DFT results

Task: estimate the HSE06 ΔSCF on r2SCAN+rVV10 geometries result for a Zr atom (in C9H17N2O3Zr; bonded to 2 N and 5 C, and to O of the surface) of the adsorbed product of the step O-Zr(C5H5)(NMe2)2* + O3 → O-Zr(C5H5)(NMe2)(NMeCH2-OOOH)* (earlier: ZrCp(NMe2)3 binds at O-H and loses NMe2 as HNMe2) on α-cristobalite SiO2(101) with 4.9 single silanols per nm² (coverage 0.61 per nm²) (remark: its lab check passed, but had no case like this; its calibration, in a metal, may not carry over; the product may have lower forms; less sure for a transition metal in a compound).
Answer: Zr 3d5/2 core ionization energy (relative to the vacuum level of the surface with no adsorbate, calibrated using one experimental peak) 186.77 eV